Within PBE, PtCuAl₃ (space group P3m1) is found to have a mean density of states in a window of roughly ±0.4 eV centred on E_F of 0.216 states/eV per atom.

Within PBE, a P substitutional on Si (site 8 of 8) in Si₈C₇Ge (space group Pm) (with 3.12% phosphorus) is found to have a mean density of states in a window of roughly ±0.4 eV centred on E_F of 0.121 states/eV per atom.

covellite copper monosulfide was studied in PBEsol, where its mean density of states in a window of roughly ±0.4 eV centred on E_F equals 0.301 states/eV per atom.

Within PBE, WIr3O8 (space group Cmmm) is found to have a mean density of states in a window of roughly ±0.4 eV centred on E_F of 0.439 states/eV per atom.

A neutral Nb vacancy in a sheet of NbS2 (36-atom cell) was studied in GFN1-xTB (tight binding), where its mean density of states in a window of roughly ±0.4 eV centred on E_F equals 0.895 states/eV per atom.

A Cu substitutional on Ni in CoNiSi₄ (space group P4/mmm) (substituted fraction x = 1/4) was studied in PBE, where its mean density of states in a window of roughly ±0.4 eV centred on E_F equals 0.200 states/eV per atom.

A B substitutional on C in ordered Ta₀.₅Nb₀.₅C (space group R3̄m) (substituted fraction x = 1/14) was studied in revPBE, where its mean density of states in a window of roughly ±0.4 eV centred on E_F equals 0.327 states/eV per atom.

Within PBE, neutral antisite C on the Ge sublattice in Si₂CGe (space group P4̄m2) (32 atoms/cell) is found to have a mean density of states in a window of roughly ±0.4 eV centred on E_F of 0.161 states/eV per atom.

The neutral Si vacancy (next to 2 Ni and 2 Si) in Hf₂TiNiSi₈ (space group Pm) (24 atoms/cell) was studied in PBEsol, where its mean density of states in a window of roughly ±0.4 eV centred on E_F equals 0.387 states/eV per atom.

Within revTPSS, tungsten dioxide (space group P2₁/c) is found to have a mean density of states in a window of roughly ±0.4 eV centred on E_F of 0.224 states/eV per atom.

Within PBE, ordered Hf₀.₅Zr₀.₅W₂ (space group F4̄3m) is found to have a mean density of states in a window of roughly ±0.4 eV centred on E_F of 0.470 states/eV per atom.

Within PBEsol, Mg₆GaSb (space group Pmm2) is found to have a mean density of states in a window of roughly ±0.4 eV centred on E_F of 0.437 states/eV per atom.

Within PBE+D3(BJ), NbMoW2Se8 (space group Pmm2) is found to have a mean density of states in a window of roughly ±0.4 eV centred on E_F of 0.264 states/eV per atom and a NbMo₃Se₈–NbW₃Se₈ mixing energy (Pmm2 endmembers as reference) of -1.164 meV/atom.

B2 AlRh was studied in PBE, where its mean density of states in a window of roughly ±0.4 eV centred on E_F equals 0.283 states/eV per atom.

Within PBEsol, a neutral C interstitial in Rb2SbBr6 (space group Fm-3m) (36-atom cell) (remark: doubtful) is found to have a mean density of states in a window of roughly ±0.4 eV centred on E_F of 0.175 states/eV per atom.

Within LDA, a Cu substitutional on Ru (next to 6 Pt and 6 Ru) in Ru₂Pt (space group R32) (substituted fraction x = 1/16) is found to have a mean density of states in a window of roughly ±0.4 eV centred on E_F of 1.137 states/eV per atom.

Within PBEsol, Si5C3Ge2 (space group Cm) is found to have a mean density of states in a window of roughly ±0.4 eV centred on E_F of 0.156 states/eV per atom.

Within PBE, S substituting for B in Re7B3 (space group P63mc) (8.33% S) is found to have a mean density of states in a window of roughly ±0.4 eV centred on E_F of 0.557 states/eV per atom.

Within PBEsol, a neutral N interstitial defect in bcc iron (32 atoms/cell) is found to have a mean density of states in a window of roughly ±0.4 eV centred on E_F of 0.933 states/eV per atom, a degree of spin polarisation around E_F of 21.91 %, a cell spin magnetic moment of 67.16 Bohr magnetons and a maximum local spin moment of 2.254 Bohr magnetons.

iridium was studied in PBE, where its mean density of states in a window of roughly ±0.4 eV centred on E_F equals 0.941 states/eV per atom.

A Nb substitutional on Ta in TaWS₄ (space group P6̄m2) (substituted fraction x = 1/4) was studied in LDA, where its mean density of states in a window of roughly ±0.4 eV centred on E_F equals 0.355 states/eV per atom.

Within r2SCAN, ordered PdPtCd₄Mg₀.₅Zn₁.₅ (space group Fmm2) is found to have a mean density of states in a window of roughly ±0.4 eV centred on E_F of 0.339 states/eV per atom.

WCr₂P₃ (space group P6̄m2) was studied in rVV10, where its mean density of states in a window of roughly ±0.4 eV centred on E_F equals 0.544 states/eV per atom.

Within r2SCAN, a Ru substitutional on Ir in Cr₃Ir (space group Pm3̄n) (with 25% ruthenium) is found to have a mean density of states in a window of roughly ±0.4 eV centred on E_F of 1.298 states/eV per atom.